First-principles data

Q: What does r2SCAN+rVV10 give for triclinic C14H14Cl2HgN2O (P-1)?
A: The effective electron mass along a direction 16° from [010] is 4.3 m_e, the effective electron mass at 20° to the ab-plane normal is 13 m_e and the electron mass 18° off the a-axis is 35 m_e.

Q: What does r²SCAN give for KNaAmF6 (P-1)?
A: The effective electron mass at 19° to the [1−10] direction is 30 m_e.

Task: estimate the r2SCAN+rVV10 result for C9H15NO3 (P21).
Answer: electron effective mass along [010] 14 m_e, effective electron mass at 3° to the ab-plane normal 21 m_e and electron mass 3° off the a-axis 30 m_e

Q: What does r2SCAN+rVV10 give for monoclinic In3BiS4 (Cc)?
A: The effective mass of electrons at an angle of 3° to the normal of the (100) plane is 0.17 m_e, the electron effective mass along [010] is 0.31 m_e and the electron effective mass at 3° from the c axis is 0.35 m_e.

Task: estimate the r2SCAN+U result for rhombohedral CaFe2O7B2 (R32).
Answer: electron mass m* in the basal (ab) plane 34 m_e

Task: estimate the r²SCAN result for trigonal InHgKF6 (P-31c).
Answer: electron mass m* in the basal (ab) plane 0.66 m_e and m_e* along c 0.95 m_e

Q: What does r²SCAN give for hexagonal ZnMg2BN3 (P6_3/mmc)?
A: The electron mass m* in the basal (ab) plane is 0.22 m_e and the m_e* along c is 0.47 m_e.

Q: What does r2SCAN+rVV10 give for Sr2Ca2SbAsO (I4mm)?
A: The electron mass m* in the basal (ab) plane is 0.19 m_e and the m_e* along c is 1.0 m_e.

Q: What does r2SCAN+rVV10 give for PdTcBr6 (C2/m)?
A: The effective electron mass at 3° to the ab-plane normal is 0.65 m_e, the electron effective mass along [010] is 1.3 m_e and the electron mass 3° off the a-axis is 4.8 m_e.

Task: estimate the r2SCAN+rVV10 result for trigonal SiP (P-3m1).
Answer: electron mass m* in the basal (ab) plane 0.43 m_e and m_e* along c 0.32 m_e

Task: estimate the r²SCAN result for orthorhombic Li3P7 (P2_12_12_1).
Answer: electron effective mass along [010] 1.3 m_e, m_e*[100] 1.5 m_e and m_e* along c 1.9 m_e

Q: What does r2SCAN+rVV10 give for triclinic C22H28MnN4O6 (P-1)?
A: The m_e*[100] is 0.99 m_e and the m_e* at 7° from the (010) plane normal is 38 m_e.

Q: What does r²SCAN give for monoclinic Al2Ag5F12 (C2/m)?
A: The m_e*[100] is 4.8 m_e and the electron effective mass along [010] is 9.4 m_e.

Q: What does r2SCAN+rVV10 give for CsIn5Br6 (C2/m)?
A: The effective electron mass at 11° to the [10−1] direction is 0.28 m_e, the effective electron mass at 10° to the [101] direction is 0.49 m_e and the electron effective mass along [010] is 0.70 m_e.

Q: What does r2SCAN+U give for monoclinic WTl4F7 (C2/m)?
A: The electron effective mass at 14° from the c axis is 0.61 m_e, the electron effective mass along [010] is 0.66 m_e and the effective mass of electrons at an angle of 14° to the normal of the (100) plane is 1.9 m_e.

Q: What does r2SCAN+rVV10 give for monoclinic C13H11BrN2O3S (P2_1)?
A: The electron effective mass along [010] is 6.0 m_e and the m_e*[100] is 21 m_e.